Calculated properties

compound & symmetry & system & functional & remark & result \\
\hline
reaction Ru(CH3)Cp(CO)2(g) + 8 CH3CH(CH3)OH(g) → Ru(s) + 8 CH3C(CH3)O(g) + 2 CO(g) + 6 CH4(g) & - & - & RPBE//rev-vdW-DF2 & this method missed its lab check, putting depositions too far uphill & reaction energy without zero-point or thermal corrections -1.09 eV; Gibbs free energy change at 200 °C for gaseous reactants and products each at 1 bar -7.41 eV; Gibbs free energy change at 300 °C for gaseous reactants and products each at 1 bar -8.54 eV; Gibbs free energy change at 400 °C for gaseous reactants and products each at 1 bar -9.66 eV \\
a 5-atom Au cluster on monolayer 1T-SnS2 & - & lowest form found, unreacted with the surface & r2SCAN+rVV10 & this method missed its lab check & E$_f$/atom, referenced to the bulk metal 1.29 eV; cohesive energy per atom of the adsorbed cluster, including its bonding to the surface, vs. free atoms (positive = bound) 2.52 eV; energy to split into supported clusters of 3 and 2 atoms 1.54 eV \\
amorphous oxide of In and Zn in the atomic ratio 1:2 & - & O atom (neighbours Zn at 1.93 Å (which has 3 O), Zn at 2.01 Å (4 O), In at 2.18 Å (6 O), In at 2.20 Å (5 O); 2.59 Å from the defect) at an O vacancy (charge +2; the missing O was bonded to 3 In and 1 Zn; nearest metals In at 2.2 Å, Zn at 2.2 Å, In at 2.5 Å, In at 2.5 Å and Zn at 3.2 Å) & r2SCAN & not checked against measurements; a learned potential made the glass; includes a lasting rearrangement of the glass; without the cell's charged background, about 0.2 eV higher per unit of positive charge; with the core hole its sign may differ & ΔE$_B$(O 1s, initial state) with respect to the pristine-film O average 0.29 eV; initial-state oxygen 1s core-electron binding energy minus that of the same atom without the defect 0.58 eV \\
α-cristobalite SiO2(101) with 4.9 single silanols per nm² & - & O atom (in C4H10AlO3; bonded to O and C; accepting an H bond from O) of the adsorbed product of the step O-AlEt2* + O3 → O-AlEt(CH2CH2-OOOH)* (earlier: AlEt3 monomer binds at O-H and loses Et as C2H6), coverage 0.61 per nm² & r2SCAN ΔSCF on r2SCAN+rVV10 geometries & its lab check passed, but had no case like this; the product may have lower forms & initial-state contribution to the O 1s core-level shift relative to the substrate peak 1.43 eV \\
amorphous oxide of In and Zn in the atomic ratio 2:1 & - & O atom (bonded to 2 In and 1 Zn; 3.59 Å from the defect) at an O vacancy with one H 4.4 Å away (charge -1; as H on metal; the missing O was bonded to 2 In and 2 Zn; the metals nearest to the vacant site are In at 1.8 Å, In at 2.0 Å, Zn at 2.2 Å, Zn at 3.2 Å and In at 3.5 Å) & LAK on r2SCAN geometries & such values missed their lab check; a learned potential made the glass; the structure isn't a minimum in HSE06; it may ionize in a larger cell; metals trap two of the electrons, and in HSE06 such forms are almost never as stable as charge +1 & ¹⁷O quadrupolar coupling constant C_Q 4.73 MHz \\
SiI$_3$N(CH$_3$)$_2$* → SiI$_2$N(CH$_3$)$_2$* + I* on Si-terminated ZrSi$_2$(021) (c < a < b) & - & - & rev-vdW-DF2 & this method missed its lab check & barrier height from the adsorbed reactant to the transition state 0.02 eV; transition-state energy relative to the gas-phase reactant -1.05 eV \\
Nb$_4$N$_3$ & I4/mmm, tetragonal & vacancy-assisted Bi migration, on Nb's site, paired with a vacancy of Nb & optB86b-vdW on r2SCAN geometries & not checked against measurements; the host rearranges differently round the pair and the lone vacancy & solute–vacancy binding energy (positive = attractive) 2.01 eV \\
the reaction HfCpCl3* + SiI3* → HfCpCl2* + SiClI3* on Si-terminated HfSi(210) (axes b < c < a) & - & - & harmonic transition-state theory on optB88-vdW//rev-vdW-DF2 & the same calculation in rev-vdW-DF2 missed its lab check on barriers; an adsorbate has partly split; the barrier may be too low, as DFT didn't follow the whole path & log10 of the forward rate constant in site⁻¹ s⁻¹ at 200 °C and unit coverages -5.6; log10 of the forward rate constant in site⁻¹ s⁻¹ at 300 °C and unit coverages -2.2; log10 of the forward rate constant in site⁻¹ s⁻¹ at 400 °C and unit coverages 0.1 \\
clean HfN(100) surface after uptake of 1.2 F atoms/nm² & - & 0.81 nm² cell & RPBE//r2SCAN+rVV10 & - & Φ 2.82 eV; ΔΦ relative to the unmodified surface 0.60 eV \\
hydroxylated monoclinic HfO2(-111), with 2.3 terminal OH, 2.3 bridging OH and 2.3 H2O per nm² & - & surface O atom (bonded to 2 Hf, and to Si of the adsorbate; 1.2 Å below the adsorbate-free surface's top heavy atom) beside reacted Si2Cl6 (split into Cl4Si2 (on O) and 2 × Cl (on Hf)), coverage 0.76 per nm² & r2SCAN ΔSCF on r2SCAN+rVV10 geometries & its lab check passed, but had no case like this; other products may be lower & E$_B$(O 1s) (adsorbate-free surface E$_{vac}$ = 0, calibrated to one experimental line) 535.87 eV; XPS chemical shift of O 1s from the substrate component 1.13 eV; initial-state contribution to the O 1s core-level shift relative to the substrate peak 0.78 eV; final-state term of ΔE$_B$(O 1s) relative to the substrate peak 0.35 eV \\
isolated Ge adatom on Fe(100) & - & - & RPBE & the same calculation in r2SCAN+rVV10 missed its lab check on barriers & lowest hopping diffusion barrier 0.906 eV; E$_{exch}$, barrier for swapping with a top-layer atom 0.827 eV \\
β-Ga$_2$O$_3$ & - & complex of substitutional Fe on the Ga site and substitutional Cl on the O site, charge +1, spin 5/2, on the O site with 3 Ga at a mean 1.91 Å and the Ga site with 6 O at a mean 2.00 Å, about C1 symmetry, nucleus: O with 3 Ga at 1.88 to 2.09 Å and 1 Fe at 2.06 Å, 2.06 Å from the atom with the most spin & PBEsol on HSE06 geometries & - & ¹⁷O hyperfine coupling (A$_{xx}$ + A$_{yy}$ + A$_{zz}$)/3 -10.3 MHz; A$_{dip}$(¹⁷O) (A∥ = A$_{iso}$ + 2A_dip) -3.13 MHz; ¹⁷O C$_Q$ -2.67 MHz; N↑ − N↓ in the atom's Voronoi cell 0.109 electrons \\
TaF$_5$* ⟶ TaF$_4$* + F* on a 15.7 nm⁻² F-precovered, Si-terminated TaSi$_2$(10-12) surface & - & 1.53 nm² cell & optB88-vdW//rev-vdW-DF2 & the same calculation in rev-vdW-DF2 missed its lab check on clean surfaces' barriers; the layer has a lower arrangement that the search missed; the surface itself rearranges; counts from the reactant's rearranged layer; the search may have missed a lower arrangement of the layer; may include a further rebuilding of the surface; any barrier to entering the layer is left out & transition-state energy relative to the gas-phase reactant -0.30 eV \\
TiSi2 & Fddd & P on Si's site near Si on Ti's site, with a the shortest axis and c the longest & r2SCAN & another form has nearly the same energy & relaxation volume in a 192-site supercell 0.6 Å^3; nearest defect atom–Si distance 2.48 Å; Bader charge of the P defect atom -1.15 e \\
Al$_2$Cu & I4/mcm, tetragonal & W randomly substituted for Al, 6.2 per 100 lattice sites, or 9% of the Al sites & LDA on PBEsol geometries & - & Fermi-level DOS per atom 0.37 states/(eV atom) \\
the reaction Rh(EtCp)(chd)(g) + 14 H2O(g) → Rh(s) + C6H6(g) + 7 CO2(g) + 39/2 H2(g) & - & chd: 1,3-cyclohexadiene & rev-vdW-DF2 & this method missed its lab check, putting depositions too far uphill & reaction energy without zero-point or thermal corrections 6.53 eV; Gibbs free energy change at 200 °C for gaseous reactants and products each at 1 bar -3.52 eV; Gibbs free energy change at 300 °C for gaseous reactants and products each at 1 bar -4.89 eV; Gibbs free energy change at 400 °C for gaseous reactants and products each at 1 bar -6.31 eV \\
bare Co(0001) & - & ordered monolayer of the alkyne C12H5F17 (R-C≡CH → RCC* + ½ H2, R = 1H,1H,2H,2H-perfluorodecyl), 3.81 molecules per nm², 2 per cell & BEEF-vdW on rev-vdW-DF2 geometries & this kind of calculation missed its lab check; such changes were mostly too negative & overlayer-induced change in work function ΔW 0.96 eV \\
CHCHN on Co/Si-terminated CoSi$_2$(110) & - & - & rev-vdW-DF2 & - & net Bader charge of the adsorbate -1.88 e; ΔWF on adsorption, 1.21 nm² per adsorbate -0.30 eV; highest harmonic wavenumber of the adsorbate 2982 cm⁻¹ \\
AlV$_2$C & P6$_3$/mmc, hexagonal & diffusion of interstitial Rh & optB86b-vdW on r2SCAN geometries & not checked against measurements & in-plane migration barrier, (001) plane 0.23 eV; transition-state solution energy of Rh, highest saddle, vs. elemental bulk Rh 2.25 eV \\
vacancy-compensated La-doped Pca2₁ ZrO$_2$, La on 6.25% of cation sites and vacancies on 1.56% of O sites & - & clamped to the polar phase's (001) plane at -2% biaxial strain, in its own lowest orientation, one quasi-random Zr30La2O63 cell & r2SCAN & not checked against measurements & short lattice constant of the pseudocubic cell 4.997 Å; intermediate pseudocubic lattice parameter 5.211 Å; maximum pseudocubic lattice parameter 5.338 Å \\
ordered Hf$_{0.5}$Zr$_{0.5}$O$_2$ & Pc, monoclinic & complex of a H interstitial and substitutional Mg on the Hf site, net spin 1 μB at charge 0 and 0 μB at charge -1, in a metastable form at charge 0 & HSE06 & one charge is never the lowest (negative U); such values missed their lab check & effective harmonic phonon energy of the q = 0 potential energy curve in the 0/-1 configuration coordinate diagram 28 meV; E(q = -1, R$_{eq}$ of q = 0) − E(q = -1, R$_{eq}$ of q = -1) 1.82 eV; mean number of phonons emitted (Huang–Rhys factor) on relaxing in charge state -1 from the charge 0 geometry 53; effective harmonic phonon energy of the q = -1 potential energy curve in the 0/-1 configuration coordinate diagram 31 meV; emission linewidth at 0 K for electron capture by the 0 charge state 0.63 eV \\
cubic Y2O3 & Ia-3 & Hf on Y's site, charge -1, on the Y site with 6 O at 2.25 to 2.33 Å, atom: Hf with 6 O at 2.08 to 2.76 Å, part of the defect & HSE06 ΔSCF on r2SCAN geometries & such values missed their lab check, which had only other elements; the frozen core may make Hf's shifts 10 to 20% too large & ΔE$_B$(Hf 4f) relative to Hf_Y (q = +1) -1.75 eV \\
MoO$_2$Cl$_2$(g) + 10 SiHCl$_3$(g) → MoSi$_2$(s) + 8 SiCl$_4$(g) + 3 H$_2$(g) + 2 H$_2$O(g) & - & - & ωB97M-V with measured sublimation enthalpies and rev-vdW-DF2's formation energy of the solid & this method missed its lab check & 298 K reaction enthalpy -4.17 eV \\
AlN(10-10) passivated with one NH$_2$ group on every outermost Al and one H atom on every outermost N & - & band of the scissor of NH2 bonded to Hf (2 modes per cell) at the reacting site after the step N-H* + N-Hf(NH2)3* → (N)2Hf(NH2)2* + NH3 (earlier: HfCl4 binds at N-H and loses Cl as HCl, then NH3 replaces the grafted group's Cl with NH2, releasing HCl (three times)), 0.9 nm² cell & r2SCAN+rVV10 & the product may have lower forms & intensity-weighted average harmonic wavenumber 1526 cm⁻¹; harmonic wavenumber after deuteration (H → D) 1133 cm⁻¹ \\
SiH$_3$CH$_3$* → SiH$_2$CH$_3$* + H* on F-precovered, Si-terminated Mo$_3$Si(110) (17.7 F/nm²) & - & 1.35 nm² cell & optB88-vdW//rev-vdW-DF2 & the same calculation in rev-vdW-DF2 missed its lab check on clean surfaces' barriers; the surface itself rearranges; the layer rearranges into a higher form than its reference, and a lower one may exist & barrier height from the adsorbed reactant to the transition state 2.63 eV; transition-state energy relative to the gas-phase reactant 2.26 eV \\
the aqueous cleavage of the Sn-N bond of Sn(OH)3-NHSn(OH)3 (a cluster model of the oxidised surface of a nitride of Sn) by H3PO4 & - & 3 further explicit waters, etchant at 1 mol/L, a path on which the metal first binds the new group & r2SCAN-D4/SMD//B3LYP-D4 & this method missed its lab check; includes the metal's uptake of water; the metal may hold too few waters; forms with a further bridge, which can be much lower, were left out & relative Gibbs energy of the pre-reactive complex (25 °C, separated reactants as zero) -130.3 kJ mol⁻¹; ΔG‡(TS1) vs. separated reactants (Sn–O formation + H transfer, 25 °C) -120.6 kJ mol⁻¹; Gibbs free energy of the product complex relative to the separated reactants at 25 °C -167.1 kJ mol⁻¹ \\
BAs:S (F-43m, N_S = 5.7×10²⁰ cm⁻³, 1.56% of As sites) & - & periodic array of neutral dopants, at the undoped r2SCAN lattice, no spin-orbit coupling & HSE06 on r2SCAN geometries & not checked against measurements & Fermi level relative to the conduction band minimum 0.189 eV \\
4H-SiC & P6$_3$mc, hexagonal & complex of a C-site vacancy and substitutional B on the C site, on the quasi-cubic site of C and the quasi-cubic site of C, net spin 1 μB at charge 0 and 0 μB at charge -1 & r2SCAN + one-dimensional multiphonon theory with HSE06 coupling & such values missed their lab check badly, and real capture can be far faster & electron trapping cross-section at 300 K, direct multiphonon mechanism, trap charge 0 before capture 1.1e-16 cm² \\
rutile-type TiO$_2$ with 1 Zn and 1 W substituted on the Ti sublattice per 16-formula-unit cell & - & lowest arrangement found, stress-free, space group Fmm2, the ideal rutile cell's axes a ≤ b & PBEsol & not checked against measurements; its symmetry isn't settled & a-axis length 4.607 Å; unit-cell edge length b 4.607 Å; c-axis length 2.948 Å; V/Z 31.29 Å^3; maximum deviation of the cell angles from 90° 0.3 deg \\
aqueous [Co(NH2OH)3(H2O)3]²⁺ & - & octahedral, quartet, ligand bound by 1 O on N and 2 amine N, protonated at O on N ×2 and amine N; ligand, in any protonation state: hydroxylamine & B3LYP-D4/C-PCM with 12 explicit outer waters & - & mean bond length from Co to the ligand's O on N 2.063 Å; average Co–N(amine) bond length 2.155 Å; mean Co–O(water) bond distance 2.150 Å; number of solute–H···OH₂ hydrogen bonds to the outer waters 8; number of hydrogen bonds donated to the solute by outer-shell water molecules 4 \\
ordered Mg$_{0.75}$Cd$_{0.25}$Te & P-43m, cubic & substitutional P on the Cd site, an ordered alloy, in the growth that favours it most, with chemical potentials relative to the elements of -0.01 eV for P and -0.94 eV for Cd & r2SCAN+rVV10 with HSE06 band edges & the defect may not keep this charge in a larger cell; an unsure finite-size correction; not checked against measurements & energy of formation for net charge +3 with the electron chemical potential at the VBM 0.93 eV \\
β-Si$_3$N$_4$ & - & complex of substitutional Ti on the Si site and Si on the N site, charge +2, spin 3/2, on the N site with 3 Si at a mean 1.74 Å, about Cs symmetry, nucleus: Ti with 5 N at 2.34 to 2.75 Å and 3 Si at 2.56 to 2.66 Å, part of the defect and with the most spin & r2SCAN on HSE06 geometries & the ground state is unsure & N↑ − N↓ in the atom's Voronoi cell 2.133 electrons \\